trigonal Ge<sub>5</sub>Si (P-3m1, #164)
functional: HSE06
computed E<sub>g</sub>: 0.59 eV

cubic MgRhPdGa (F-43m, #216)
functional: PBEsol
density of states within about 0.2 eV of the Fermi energy: 0.442 states/eV per atom
mean Fermi velocity ⟨v<sub>F</sub>⟩: 5.119 10⁵ m/s
unscreened plasma energy averaged over polarisation directions: 5.430 eV
ρ × λ (directional average): 12.34 10⁻¹⁶ Ω m²

trigonal AgGaS<sub>2</sub> (P3m1, #156)
functional: RPA@r²SCAN
heat of formation: -0.58 eV atom⁻¹
measured: AgGaS2 (I-42d): formation enthalpy -302.8 kJ/mol, or -0.7846 eV/atom (298 K, EMF)

orthorhombic Li<sub>2</sub>CaI<sub>4</sub> (Cmmm, #65)
functional: PBEsol
remark: without LO-TO splitting
top zone-centre optical mode: 269 1/cm

FeAsF6 (R-3)
functional: r²SCANh
remark: not the ground state
maximum site-projected spin moment: 4.230 Bohr magnetons

monoclinic BaAgBiSeS<sub>2</sub> (Pm, #6)
functional: HISS
formation energy referenced to the P21/m phases of BaAgBiSe<sub>3</sub> and BaAgBiS<sub>3</sub>: 12.28 meV per atom

rhombohedral LaPd<sub>4</sub>Al<sub>3</sub> (R-3m, #166)
functional: PBEsol
density of states within about 0.2 eV of the Fermi energy: 0.519 states/eV per atom
Voigt–Reuss–Hill shear modulus: 44.49 GPa
VRH Young's modulus: 118.4 GPa
C11: 198.3 GPa
C12: 103.1 GPa
C13: 76.23 GPa

V2Zn2C (R-3m)
functional: PBEsol
density of states within about 0.2 eV of the Fermi energy: 0.608 states/eV per atom
Voigt–Reuss–Hill shear modulus: 52.43 GPa
VRH Young's modulus: 139.6 GPa
C11: 261.2 GPa
C12: 96.36 GPa
C13: 73.44 GPa